a-Si3N4 with an areal density of 4.3 per nm² for NH2 and 4.3 per nm² for NH, reaction N-H* + Ru(tmm)(CO)3 → N-Ru(CO)3(tmm·H)* (Ru(tmm)(CO)3 = tricarbonyl(trimethylenemethane)ruthenium) at a full inhibitor layer of trichloro(propyl)silane (bound by Si(nPr)Cl3 + H* → SiC3H7Cl2* + HCl; 2.6 per nm²), less one molecule per cell,, 1.16 nm² cell | ωB97M-V//r2SCAN+rVV10 (remark: not checked against measurements; from a constrained structure, not a true saddle; its edge-sharing tetrahedra may be unusually reactive; one patch of a glass that a learned potential made; the slab has a lower form; the true top may be higher) | E_TS relative to the separated reactants 0.99 eV | ΔE‡ (from the adsorbed state) 1.57 eV | inhibitor-induced shift in transition-state energy (inhibited minus uninhibited surface, each at its best site) 0.44 eV
amorphous SiO2 with 4.1 OH per nm², reaction Ru(tmm)(CO)3 → Ru(tmm)(CO)2* + CO (Ru(tmm)(CO)3 = tricarbonyl(trimethylenemethane)ruthenium) at a full inhibitor layer of (3-aminopropyl)triethoxysilane (bound by APTES + H* → SiC7H18NO2* + C2H6O; 1.4 per nm²), 1.45 nm² cell | r2SCAN+rVV10 (remark: not checked against measurements; from a constrained structure, not a true saddle; one patch of a glass that a learned potential made; the slab has a lower form) | E_TS relative to the separated reactants 1.62 eV | ΔE‡ (from the adsorbed state) 2.26 eV | inhibitor-induced shift in transition-state energy (inhibited minus uninhibited surface, each at its best site) 0.59 eV
bare W(110), reaction HfCpCl3 → Hf(C5H5)Cl2* + Cl* (HfCpCl3 = trichloro(cyclopentadienyl)hafnium) at a full inhibitor layer of acetylacetone (enol) (bound by Hacac → C5H7O2* + ½ H2; 2.7 per nm²), 1.48 nm² cell | optB88-vdW//r2SCAN+rVV10 (remark: not checked against measurements; from a constrained structure, not a true saddle) | E_TS relative to the separated reactants 1.12 eV | ΔE‡ (from the adsorbed state) 1.79 eV
bare Ru(0001) surface, reaction RuO4 → RuO3* + O* at a full inhibitor layer of ethanethiol (bound by EtSH → C2H5S* + ½ H2; 6.3 per nm²), 1.57 nm² cell | rev-vdW-DF2//r2SCAN+rVV10 (remark: not checked against measurements; the inhibitors move aside, over an unknown barrier; the top may be a constrained point on the way into the layer) | E_TS relative to the separated reactants 0.03 eV | inhibitor-induced shift in transition-state energy (inhibited minus uninhibited surface, each at its best site) 4.57 eV
a-HfO2 with a surface OH coverage of 6.7 per nm², reaction O-H* + Hf(MeCp)2Me(OMe) → O-Hf(MeCp)2Me* + MeOH (Hf(MeCp)2Me(OMe) = methoxo(methyl)bis(methylcyclopentadienyl)hafnium) at a full inhibitor layer of (dimethylamino)trimethylsilane (bound by SiMe3(NMe2) + H* → SiC3H9* + C2H7N; 2.5 per nm²), less one molecule per cell,, 1.19 nm² cell | rev-vdW-DF2//r2SCAN+rVV10 (remark: not checked against measurements; one patch of a glass that a learned potential made) | E_TS relative to the separated reactants 0.64 eV | ΔE‡ (from the adsorbed state) 1.60 eV | inhibitor-induced shift in transition-state energy (inhibited minus uninhibited surface, each at its best site) 1.13 eV | energy change of reaction from isolated reactants to adsorbed products -0.37 eV | reaction energy from the separated reactants to the separated products 0.33 eV
amorphous Al2O3 with 7.2 OH per nm², reaction AcOH → OAc* + H* (by O-H scission; AcOH = acetic acid), 1.11 nm² cell | HSE06-D3(BJ)//r2SCAN+rVV10 (remark: r2SCAN+rVV10 missed its lab check on barriers; one patch of a glass that a learned potential made; the slab has a lower form) | E_TS relative to the separated reactants -1.03 eV